Compound, Space group, Method, Remark, Result
film of cubic PbTiO3 (100) on cubic ZnSe (100), -, r²SCAN+rVV10 with HSE06 band edges, -, valence band offset (PbTiO3 relative to ZnSe) -0.854 eV; conduction band offset (PbTiO3 relative to ZnSe) -0.489 eV
"hexagonal MoP (10-10) grown on body-centered cubic W (100), fit 3", -, r²SCAN+rVV10, -, work of separation (WoS) 4.94 J/m²; shortest distance across the interface 2.32 angstrom; contact potential 1.05 eV
SrAl2Sb2O7, R32, an optimally tuned hybrid with spin-orbit coupling, -, calculated bandgap 5.49 eV
"film of tetragonal Ba2ZnN2 (001) on cubic GaAs (110), fit 2", -, r²SCAN+rVV10 with HSE06 band edges, -, valence band offset (Ba2ZnN2 relative to GaAs) 0.701 eV; conduction band offset (Ba2ZnN2 relative to GaAs) 0.579 eV
film of orthorhombic Na2PtO2 (001) on cubic ScPtSb (110), -, r²SCAN+rVV10 with HSE06 band edges, -, valence band offset (Na2PtO2 relative to ScPtSb) -2.04 eV; conduction band offset (Na2PtO2 relative to ScPtSb) 0.368 eV
Ag/In2AsP (001), -, r²SCAN with HSE06 band edges, this method failed a lab check: a barrier's change between two contacts on one III–V crystal; this method failed a lab check: a barrier's change between two nitrides or other such compounds on Si or Ge, electron injection barrier -0.0267 eV; hole injection barrier 0.777 eV
Hf3Nb in contact with Al2O3, -, DFT (r2SCAN), a learned potential made the glass, work function of the separated electrode 3.48 eV; ideal work of separation with unrelaxed surfaces 4.34 J/m²
anti-ThCr2Si2-type Gd2BiO2 (001) grown on orthorhombic Sb2Se3 (100), -, r²SCAN+rVV10, this method failed a lab check: work of separation, work of separation (WoS) 2.24 J/m²
WC-type ZrTe (10-10) grown on monoclinic Ga2S3 (010), -, r²SCAN+rVV10, this method failed a lab check: work of separation, work of separation (WoS) 0.231 J/m²
Pnma NiGe(001) on I-42d AgInTe2(001), -, r²SCAN+rVV10 with HSE06 band edges, this method failed a lab check: a barrier's change between two metals on one substrate, electron injection barrier 0.394 eV; hole injection barrier 0.403 eV
Mo(110) on HfO2(101) (tetragonal zirconia structure), -, r²SCAN+rVV10, this method failed a lab check: a work of adhesion's change between two substrates, interfacial cleavage energy 1.87 J/m²; interfacial work of adhesion (bounded above by 2γ of the metal) 1.87 J/m²; contact angle θ 116 degrees
tetragonal Cs2HgO2 (001) grown on cubic Mg2Ge (110), -, r²SCAN+rVV10, -, work of separation (WoS) 0.231 J/m²; shortest distance across the interface 3.77 angstrom; interface dipole potential -0.905 eV
MnCoGa, P-3m1, DFT (r2SCAN), -, formation energy per atom -0.23 eV/atom
In0.25Al0.75N/GaN on GaN(10−10), -, HSE06+SOC, -, calculated Eg(GaN) 3.22 eV
film of cubic Mg2Sn (111) on rhombohedral Bi2GeTe4 (0001), -, r²SCAN+rVV10 with HSE06 band edges, -, valence band offset (Mg2Sn relative to Bi2GeTe4) 1.03 eV; conduction band offset (Mg2Sn relative to Bi2GeTe4) 0.731 eV
tetragonal Pb2ZrTiO6 (100) [perovskite (110)] grown on cubic GaP (100), -, r²SCAN+rVV10, -, work of separation (WoS) 1.52 J/m²; shortest distance across the interface 1.81 angstrom; interface dipole potential -1.06 eV
Cmmm Nb5B6(010) on I4/mmm CsAuCl3(001), -, r²SCAN+rVV10, -, shortest distance across the interface 2.37 angstrom; interface dipole potential -0.111 eV
film of trigonal SrMg2Sb2 (0001) on tetragonal SnO2 (100), -, r²SCAN+rVV10 with HSE06 band edges, -, valence band offset (SrMg2Sb2 relative to SnO2) 3.26 eV; conduction band offset (SrMg2Sb2 relative to SnO2) 1.70 eV
Pnma LaLuO3(100) on I-42d CuInSe2(110), -, r²SCAN+rVV10 with HSE06 band edges, -, valence band offset (LaLuO3 relative to CuInSe2) -2.18 eV; conduction band offset (LaLuO3 relative to CuInSe2) 3.63 eV
PdSe2 on PtS2, -, r²SCAN+rVV10, -, Eb 15.2 meV/Å^2; interlayer separation 3.20 angstrom; interface dipole energy -0.122 eV
trigonal La2O3 (0001) grown on orthorhombic Ca2SnO4 (010), -, r²SCAN+rVV10, -, work of separation (WoS) 1.56 J/m²; shortest distance across the interface 2.05 angstrom; interface dipole potential -1.00 eV
body-centered cubic Ag3PO4 (110) grown on cubic CdS (110), -, r²SCAN+rVV10, -, work of separation (WoS) 0.938 J/m²; shortest distance across the interface 2.19 angstrom; interface dipole potential -0.0886 eV
tetragonal ZrAl3 (001) on tetragonal Sr3Ti2O7 (001), -, r²SCAN+rVV10 with HSE06 band edges, this method failed a lab check: a barrier's change between two metals on one substrate, electron injection barrier 0.0523 eV; hole injection barrier 3.40 eV
orthorhombic perovskite BaTiO3 (100) grown on orthorhombic BaZnOS (010), -, r²SCAN+rVV10, -, work of separation (WoS) 0.647 J/m²; shortest distance across the interface 2.57 angstrom